Computed values

| Crystal | Case | Functional | Remark | Result |
|---|---|---|---|---|
| AlN(0001), with NH2 on three in four of the top Al atoms and NH3 on the rest | reaction N-H* + HfCpCl3 → N-Hf(C5H5)Cl2* + HCl (HfCpCl3 = trichloro(cyclopentadienyl)hafnium), 1.00 nm² cell | r2SCAN+rVV10 | the polar slab has an unscreened field | interatomic distance across the newly formed Hf–N bond in the relaxed product 2.10 Å |
| β-Si3N4(0001) surface with 6.0 NH2/nm² and 6.0 NH/nm² | reaction N-H* + Hf(NEt2)4 → N-Hf(NEt2)3* + HNEt2 (first ligand exchange), 1.50 nm² simulation cell | r2SCAN+rVV10 | - | interatomic distance of the newly created Hf-N bond in the reaction product 2.07 Å |